Task: estimate the r2SCAN meta-GGA result for CaV2O6 (space group P-31m).
Answer: atomic volume 11.8 Å³ per atom

Task: estimate the PET-MAD-S 1.6 (machine-learned potential) result for CuAl₂AsSe₂ (space group #119).
Answer: atomic volume 22.1 Å³ per atom

Task: estimate the r2SCAN meta-GGA result for Heusler FeCo₂Ge (space group #225) (-3% equibiaxial strain in (110)).
Answer: atomic volume 11.1 Å³ per atom

Task: estimate the r2SCAN+D3(BJ) result for LiCdI₃ (space group #12).
Answer: atomic volume 36.8 Å³ per atom

Task: estimate the DFT (PBEsol) result for LuScC₃N₆ (space group #146).
Answer: atomic volume 14.2 Å³ per atom

Q: What does PET-OMat-S (machine-learned potential) give for ZrCo₅ (space group #216)?
A: The atomic volume is 12.7 Å³ per atom.

Task: estimate the DFT-LDA result for SnS2O8 (space group C2/m).
Answer: atomic volume 11.6 Å³ per atom

Task: estimate the PET-OMat-S (machine-learned potential) result for Co₅Cu₃ (space group #166) (+2.25% equibiaxial strain in (0001)).
Answer: atomic volume 11.6 Å³ per atom

Q: What does HSEsol+SOC give for Mg₄AgAl₃ (space group #123)?
A: The atomic volume is 18.7 Å³ per atom.

Task: estimate the SevenNet-0 (machine-learned potential) result for CdZn3S2Te2 (space group R3m).
Answer: atomic volume 26.0 Å³ per atom

Q: What does PET-OMAD-S (machine-learned potential) give for Mg₃In₂Ga₃ (space group #71)?
A: The atomic volume is 20.3 Å³ per atom.

Q: What does GFN1-xTB (tight binding) give for Ge10SiC (space group Cm) (at 2 GPa)?
A: The atomic volume is 21.5 Å³ per atom.